First-principles data

Rb₂LuGaBr₅Cl (P1)
functional: DFT (r2SCAN)
remark: doubtful: the cell and its end members may not have kept one structure
ΔE_mix vs. R-3 Rb₂LuGaBr₆ and R-3 Rb₂LuGaCl₆: -3.057 meV per atom

La₄RuIrAg₂ (Pm)
functional: PET-OMat-S (machine-learned potential)
Voigt–Reuss–Hill shear modulus: 15.37 GPa
Young's modulus E in the Hill approximation: 41.77 GPa
highest zone-center phonon frequency of the computed cell: 137.9 1/cm
ΔE_mix vs. P21/m La₂IrAg and P21/m La₂RuAg: -4.125 meV per atom
Poisson's ratio (Voigt–Reuss–Hill average): 0.359
polycrystalline longitudinal sound velocity: 2.921 km/s

Cr₂Mn₃Al (P4/mmm), ε_biax = +3% in the (001) plane, all other strains zero
functional: HSEsol
remark: without LO-TO splitting
maximum zone-center phonon frequency (no LO-TO splitting): 429 1/cm

Zr3SeS (Cmcm)
functional: HSE06+D3(BJ)
ΔE_mix vs. I4/mmm Zr₃Se₂ and I4/mmm Zr₃S₂: 17.70 meV per atom

antifluorite potassium monoxide
functional: DFT-LDA
calculated band gap: 1.7 eV

BaAl₂SiSe₆ (P1), (010) plane strained biaxially by +1.2%
functional: GW (G₀W₀@HSE06)
calculated min. direct gap: 4.180 eV

PdNi₂InSb (P3m1), at 5 GPa
functional: hybrid DFT (HSE06)
near-Fermi-level density of states (DOS, window half-width ≈ 0.2 eV): 0.365 states/eV per atom

Ta2SiP (P4mm), on the lattice of W2SiP
functional: r²SCAN+D3(BJ)-ATM
near-Fermi-level density of states (DOS, window half-width ≈ 0.2 eV): 0.394 states/eV per atom
average electron speed at the Fermi level: 4.995 10⁵ m/s
direction-averaged Drude plasma frequency: 4.845 eV
intraband plasma energy for polarisation parallel to the basal plane: 5.471 eV
c-axis Drude plasma frequency: 3.251 eV
ρ0λ averaged over transport directions: 12.23 10⁻¹⁶ Ω m²

KSeBiS (Cm)
functional: DFT-LDA
remark: doubtful
hole conductivity effective mass (directional harmonic mean): 0.380 m₀

BaZnGe (P6₃/mmc)
functional: DFT (PBEsol)
formation energy per atom: -0.5 eV atom⁻¹

Fe₂Zn₂OTe₃ (C222)
functional: optB86b-vdW
near-Fermi-level density of states (DOS, window half-width ≈ 0.4 eV): 0.727 states/eV per atom
largest atomic spin magnetic moment: 2.457 μB

wurtz-stannite ZnAg₂SiS₄
functional: SevenNet-l3i5 (machine-learned potential)
formation energy per atom: -0.5 eV atom⁻¹

Hf₂AlN₃ (Immm)
functional: PET-OMat-S (machine-learned potential)
wavenumber of the lowest-lying optical phonon at the Brillouin zone centre (negative if imaginary): 132.5 1/cm

YLuVAsO₈ (I-4m2)
functional: r²SCAN+D3(BJ)-ATM
electron effective mass m*: 2.14 m₀

CoPd₃ (P4/mmm), (001) plane strained biaxially by +1%
functional: MEAM (force field)
remark: without LO-TO splitting
maximum zone-center phonon frequency (no LO-TO splitting): 300 1/cm

Y2InGa (Amm2)
functional: optB88-vdW
remark: doubtful: it includes the strain energy of another functional's geometry
formation energy per atom: -0.6 eV atom⁻¹

Sn₂PtS₂Se₄ (P3m1)
functional: rVV10
cell volume per atom: 24 Å³/atom

Hf₂RuCu (Fm-3m)
functional: DFT (PBEsol)
cell volume per atom: 17 Å³/atom

Lu₅TlWO₁₂ (P1)
functional: DFT (PBEsol)
εs: 23

GaAl4N5 (I4/m)
functional: DFT (r2SCAN)
remark: doubtful: two programs disagree under PBEsol
average lattice thermal conductivity at 300 K: 30.34 W/(m·K)
lattice contribution to the thermal conductivity normal to the c axis at 300 K: 30.82 W/(m·K)
c-axis lattice thermal conductivity at 300 K: 29.40 W/(m·K)
lattice thermal conductivity (κxx + κyy + κzz)/3 at 300 K with one isotope per element: 30.56 W/(m·K)

Sn₅S₂Se₂Te (R3m)
functional: PET-MAD-S 1.6 (machine-learned potential)
wavenumber of the lowest-lying optical phonon at the Brillouin zone centre (negative if imaginary): 28.31 1/cm

TiSe (P-6m2)
functional: DFT (r2SCAN)
unit-cell parameter a: 3.421 Å
c: 3.384 Å
crystallographic density Dx: 6.141 g cm⁻³
mean nearest-neighbour (NN) spacing: 2.601 Å

Mn₂OsSn (F-43m)
functional: TM
formation energy per atom: 0.1 eV atom⁻¹

CuHg2AlSe4 (I-42m)
functional: hybrid DFT (HSE06)
cell volume per atom: 25 Å³/atom

K₄ZnSb₂ (R-3m)
functional: vdW-DF-cx
formation energy per atom: -0.4 eV atom⁻¹

LuScZnIn (I4/mmm), (110) plane strained biaxially by +3%
functional: DFT (PBEsol)
wavenumber of the lowest-lying optical phonon at the Brillouin zone centre (negative if imaginary): 60.20 1/cm

BaMg₂SeS₂ (Immm), [001] axis strained by +3%, remaining dimensions unchanged
functional: DFT-LDA
energy relative to the unstrained structure: 6.208 meV per atom
uniaxial stress (tension positive): 2.964 GPa

Hf₃ZrCN₃ (Immm)
functional: hybrid DFT (HSE06)
remark: doubtful: it includes the strain energy of another functional's geometry
formation energy per atom: -1.7 eV atom⁻¹

BaZnGa₂Al (I-4m2), under uniaxial strain of -1% in the [001] direction
functional: HSE03+SOC
calculated band gap: 0.0 eV

KLiZnO₂ (P3m1)
functional: PBEsol+D3
electron effective mass m*: 0.32 m₀

GePtO4 (P2/m)
functional: MACE-MPA-0 (machine-learned potential)
remark: doubtful
cell volume per atom: 11 Å³/atom

AlB2PAs2 (Imm2)
functional: hybrid DFT (HSE06)
calculated band gap: 1.4 eV